Computed values

Sb3AsTe6 (P21/m, #11) by r2SCAN+rVV10 -> ΔHf -0.1 eV atom⁻¹
Ni4O(PO4)2 (P21/c) by r2SCAN+U -> energy by which the lowest altermagnetic ordering is favored over its best non-AM competitor -1.3 meV per magnetic atom
Y5V2O12(1-11) surface (P-1, #2) by r2SCAN+U -> γ_surf 1.0 J/m²
Ca2PbSiN4(100) surface (I-42m, #121) by r2SCAN meta-GGA -> γ_surf 0.8 J/m²